Zn6S3Te2Se [C2] by GGA-PBEsol → polycrystalline P-wave velocity 4.508 km/s, polycrystalline transverse sound velocity 2.391 km/s, Debye temperature from elastic constants 282.0 K
Rb2IBrF2 [Cmcm] by GGA-PBEsol → polycrystalline P-wave velocity 2.653 km/s, polycrystalline transverse sound velocity 1.294 km/s, Debye temperature from elastic constants 142.9 K
Sr2Si2As3P [C2] by HISS → polycrystalline P-wave velocity 4.545 km/s, polycrystalline transverse sound velocity 2.335 km/s, Debye temperature from elastic constants 267.4 K
RuSe2 [Pa-3] by r²SCAN → polycrystalline P-wave velocity 5.963 km/s, polycrystalline transverse sound velocity 3.574 km/s, Debye temperature from elastic constants 451.4 K
BaSr3Mg2SbAs3 [Cm] by GGA-PBEsol → polycrystalline P-wave velocity 4.025 km/s, polycrystalline transverse sound velocity 2.312 km/s, Debye temperature from elastic constants 245.1 K
CdSc3O [Pm-3m] by MACE-MPA-0 (machine-learned potential) → polycrystalline P-wave velocity 6.083 km/s, polycrystalline transverse sound velocity 3.729 km/s, Debye temperature from elastic constants 473.8 K
WMo2C3 [Amm2] by GGA-PBEsol → polycrystalline P-wave velocity 8.176 km/s, polycrystalline transverse sound velocity 4.929 km/s, Debye temperature from elastic constants 748.2 K
half-Heusler TiIrSb [F-43m] by PET-OMAD-S (machine-learned potential) → polycrystalline P-wave velocity 4.762 km/s, polycrystalline transverse sound velocity 2.072 km/s, Debye temperature from elastic constants 260.7 K
V3Ag [Pm-3n] by r²SCAN (remark: doubtful) → polycrystalline P-wave velocity 5.997 km/s, polycrystalline transverse sound velocity 3.138 km/s, Debye temperature from elastic constants 430.7 K
Ti6In2O [Fm-3m] by PET-OMAD-S (machine-learned potential) → polycrystalline P-wave velocity 5.453 km/s, polycrystalline transverse sound velocity 2.711 km/s, Debye temperature from elastic constants 362.4 K
NaLiAgP [F-43m] by GGA-PBEsol → polycrystalline P-wave velocity 4.405 km/s, polycrystalline transverse sound velocity 2.199 km/s, Debye temperature from elastic constants 291.9 K
CsRbTeF4Br2 [I-4m2] by GGA-PBEsol → polycrystalline P-wave velocity 2.210 km/s, polycrystalline transverse sound velocity 0.978 km/s, Debye temperature from elastic constants 106.6 K
CaMn2NP [Cmcm] by GGA-PBEsol → polycrystalline P-wave velocity 7.427 km/s, polycrystalline transverse sound velocity 4.074 km/s, Debye temperature from elastic constants 585.0 K
Zr3MnO [Pm-3m] by PBEsol+U (remark: doubtful) → polycrystalline P-wave velocity 5.503 km/s, polycrystalline transverse sound velocity 2.717 km/s, Debye temperature from elastic constants 350.2 K
magnesium peroxide [Pa-3] by PET-OMAD-S (machine-learned potential) → polycrystalline P-wave velocity 8.600 km/s, polycrystalline transverse sound velocity 5.057 km/s, Debye temperature from elastic constants 789.0 K
Y2Ti3MnAl4C2 [Fmmm] by GGA-PBEsol (remark: not the ground state) → polycrystalline P-wave velocity 6.822 km/s, polycrystalline transverse sound velocity 3.926 km/s, Debye temperature from elastic constants 512.9 K
BaSr2Zn3O6 [C2] by HISS → polycrystalline P-wave velocity 5.323 km/s, polycrystalline transverse sound velocity 2.635 km/s, Debye temperature from elastic constants 352.9 K
Na2Be2AsP [C2/m] by GGA-PBEsol → polycrystalline P-wave velocity 6.136 km/s, polycrystalline transverse sound velocity 3.768 km/s, Debye temperature from elastic constants 475.2 K
Ca8SnGeP2 [I4/mmm] by GGA-PBEsol → polycrystalline P-wave velocity 5.134 km/s, polycrystalline transverse sound velocity 2.936 km/s, Debye temperature from elastic constants 316.7 K
V9Ti2Re [Cmmm] by GGA-PBEsol → polycrystalline P-wave velocity 5.714 km/s, polycrystalline transverse sound velocity 2.337 km/s, Debye temperature from elastic constants 330.3 K
Ni8N [Fm-3m] by MACE-MPA-0 (machine-learned potential) → polycrystalline P-wave velocity 6.232 km/s, polycrystalline transverse sound velocity 3.131 km/s, Debye temperature from elastic constants 479.5 K
ScTi2Nb3Mo3Ga3 [Cmm2] by GGA-PBEsol (remark: doubtful: it relaxed to a cell whose proportions differ from the given one's by over 8%) → polycrystalline P-wave velocity 5.772 km/s, polycrystalline transverse sound velocity 3.096 km/s, Debye temperature from elastic constants 407.4 K
InGaAl2Sb3As [Cm] by PET-OMAD-S (machine-learned potential) → polycrystalline P-wave velocity 4.165 km/s, polycrystalline transverse sound velocity 2.297 km/s, Debye temperature from elastic constants 249.1 K
SnSi2Ge3N8 [Pm] by PET-OMAD-S+D3(BJ) (machine-learned potential) → polycrystalline P-wave velocity 7.082 km/s, polycrystalline transverse sound velocity 3.760 km/s, Debye temperature from elastic constants 544.5 K
Sc3Hf2ZrP6 [C2/m] by GGA-PBEsol → polycrystalline P-wave velocity 6.191 km/s, polycrystalline transverse sound velocity 3.604 km/s, Debye temperature from elastic constants 456.3 K
Ga4AlP5 [Imm2] by GGA-PBEsol → polycrystalline P-wave velocity 6.371 km/s, polycrystalline transverse sound velocity 3.682 km/s, Debye temperature from elastic constants 446.9 K
calcium disilicide [P4_332] by PET-OMAD-S (machine-learned potential) → polycrystalline P-wave velocity 5.711 km/s, polycrystalline transverse sound velocity 2.274 km/s, Debye temperature from elastic constants 277.7 K
Rb4AuCl3 [Pm-3m] by PET-MAD-S 1.6 (machine-learned potential) → polycrystalline P-wave velocity 2.715 km/s, polycrystalline transverse sound velocity 1.563 km/s, Debye temperature from elastic constants 154.4 K
Nb6Mo3W [Amm2] by GGA-PBEsol → polycrystalline P-wave velocity 5.616 km/s, polycrystalline transverse sound velocity 2.715 km/s, Debye temperature from elastic constants 356.5 K
TiAgCo4 [F-43m] by MACE-MPA-0 (machine-learned potential) → polycrystalline P-wave velocity 5.643 km/s, polycrystalline transverse sound velocity 2.885 km/s, Debye temperature from elastic constants 412.0 K
NiRhAl3 [Cmcm] by HSE → polycrystalline P-wave velocity 6.120 km/s, polycrystalline transverse sound velocity 2.823 km/s, Debye temperature from elastic constants 401.1 K
MgCdPbZnSe4 [I-4] by GGA-PBEsol → polycrystalline P-wave velocity 3.258 km/s, polycrystalline transverse sound velocity 1.164 km/s, Debye temperature from elastic constants 129.2 K